{"formula": "reaction TaOF2⁺(g) → TaF2(g) + O⁺(g)", "xc": "ωB97M-V//ωB97X-D3(BJ)", "remark": "not checked against measurements; a ground state's spin is unsure", "reaction energy for dissociation at 0 K [eV]": 12.72}
{"formula": "gas-phase dissociation RuCpCl(CO)⁻ → RuCp(CO) + Cl⁻", "xc": "ωB97M-V//ωB97X-D3(BJ)", "remark": "not checked against measurements", "reaction energy for dissociation at 0 K [eV]": 2.22}
{"formula": "gas-phase dissociation ZrF(NMe2)2⁻ → ZrF(NMe2) + NMe2⁻", "xc": "ωB97M-V//ωB97X-D3(BJ)", "remark": "not checked against measurements; a ground state's spin is unsure", "reaction energy for dissociation at 0 K [eV]": 3.88}
{"formula": "the gas-phase dissociation RuOBr4⁻ → RuOBr3 + Br⁻", "xc": "ωB97M-V//ωB97X-D3(BJ)", "remark": "not checked against measurements", "reaction energy for dissociation at 0 K [eV]": 2.22}
{"formula": "reaction SiF2BrI⁺(g) → SiF2I(g) + Br⁺(g)", "xc": "ωB97M-V//ωB97X-D3(BJ)", "remark": "not checked against measurements", "reaction energy for dissociation at 0 K [eV]": 5.58}
{"formula": "the gas-phase dissociation HfHF3⁺ → HfHF2 + F⁺", "xc": "ωB97M-V//ωB97X-D3(BJ)", "remark": "not checked against measurements", "reaction energy for dissociation at 0 K [eV]": 13.41}
{"formula": "gas-phase dissociation BCl2(NHMe)⁻ → BCl(NHMe)⁻ + Cl", "xc": "ωB97M-V//ωB97X-D3(BJ)", "remark": "not checked against measurements; the ion is at best metastable; a dipole-bound anion wouldn't show in this basis", "reaction energy for dissociation at 0 K [eV]": 3.78}
{"formula": "gas-phase dissociation Rh(MeCp)2⁻ → Rh(MeCp)⁻ + MeCp", "xc": "ωB97M-V//ωB97X-D3(BJ)", "remark": "not checked against measurements; a ground state's spin is unsure", "reaction energy for dissociation at 0 K [eV]": 3.43}